Calculated properties

Within DD-PBE0 on HSE06 geometries, antisite C on the Si sublattice neighboring vanadium on the Si site in 4H-SiC (4H polytype, charge 0, spin 1/2, on the quasi-cubic site of Si and the quasi-cubic site of Si, about C1 symmetry, nucleus: Si with 4 C at 1.87 to 1.89 Å, 3.14 Å from the atom with the most spin) (remark: the isotropic part lacks core polarization) is found to have an isotropic ²⁹Si hyperfine coupling a of -31.2 MHz and an axial ²⁹Si hyperfine coupling b (A∥ = a + 2b) of -2.24 MHz.